DFT-r2SCAN predicts that CuMg5O6(10-1) surface (C2/m) has an ionisation energy of 4.3 eV.
DFT-r2SCAN predicts that Sc3VN4 (Cmmm) has a theoretical bandgap of 0.0 eV.
DFT-PBEsol gives ThRu3Si2(20-21) surface (P6/mmm) a work function φ of 4.3 eV.
DFT-r2SCAN gives GdCo3Ga2(0001) surface (P6/mmm) a surface energy γ of 1.8 J/m^2.
DFT-r2SCAN predicts that SrSe3 (P-421m) has a bulk modulus K of 37 GPa.
DFT-r2SCAN predicts that SmBi3O6 (Ia-3) has a density ρ of 8.58 g/cc and an energy relative to competing phases of 78 meV/atom.
DFT-r2SCAN predicts that SrTmF5 (C2/c) has a ΔH_f of -4.4 eV atom⁻¹.
r2SCAN+rVV10 predicts that AgCd2GaS4 (I-42m) has a density ρ of 4.77 g/cc, an energy relative to competing phases of 1 meV/atom and an E_coh per atom of 3.35 eV atom⁻¹. Measurements on AgCd2GaS4 (orthorhombic) find a density of 4.7557 g/cm³ (from X-ray cell).
DFT-r2SCAN gives Ba11W4O23 (P1) a theoretical bandgap of 3.6 eV.
DFT-r2SCAN predicts that CaCu4Ga2 (P42/mnm) has a bulk modulus K of 97 GPa.
DFT-r2SCAN gives SrSc2Pt3(001) surface (P4/mmm) a surface energy γ of 0.8 J/m^2.
r2SCAN+rVV10 predicts that the neutral V_Te defect in AlSiTe (R-3m) (Te-rich regime) has a ΔE_f of 2.9 eV.
r2SCAN+rVV10 predicts that LiGeSbO5 (Cc) has a volume of 12 A^3/atom.
fully quasi-harmonic phonons in HSE06 (with r2SCAN's k-mesh correction) gives In3AlP4 (I-42m) an average linear thermal expansion coefficient at 300 K (HSE06, full QHA) of 4.4 ppm/°C.
r2SCAN+rVV10 gives Cs2Y2Sb2Se9 (C2/m) a G of 13 GPa and a modulus of elasticity of 34 GPa.
r2SCAN+rVV10 gives Rb2SrBr4 (Pbam) a ΔH_f of -2.2 eV atom⁻¹.
DFT-r2SCAN predicts that NdCo2B2(001) surface (I4/mmm) (spin polarization neglected) has a work function φ of 2.0 eV.
r2SCAN+rVV10 predicts that Cu5Si (P-62m) has a volume of 11 A^3/atom.
DFT-r2SCAN predicts that Rb4ThO4(001) surface (C2/m) has a surface energy γ of 0.1 J/m^2.
r2SCAN+rVV10 predicts that Al2SnI8 (C2/m) has a density ρ of 4.25 g/cc, an energy relative to competing phases of 11 meV/atom and an E_coh per atom of 2.74 eV atom⁻¹.
DFT-r2SCAN gives Ba2Pd17 (R-3m) a ΔH_f of -0.2 eV atom⁻¹.
r2SCAN+rVV10 gives Bi3GeSe6(021) surface (Cmc21) a surface energy γ of 0.3 J/m^2.
DFT-r2SCAN gives SrMg3Cd12Te16(321) surface (I-43m) (remark: perhaps lowered by a distortion) a surface energy γ of 0.4 J/m^2.
DFT-r2SCAN predicts that HfTi4N6(013) surface (Cmcm) has a surface energy γ of 2.1 J/m^2.